With DFT-PBE, we obtain for TiZnGa2 (P4/mmm) (+0.5% uniaxial strain along [001]) a DOS near EF (about ±0.2 eV) of 0.305 states/eV per atom, an average Fermi velocity of 6.359 10⁵ m/s, a strain energy Es of 0.120 meV atom⁻¹ and an applied uniaxial stress (σ > 0 for tension) of 0.865 GPa.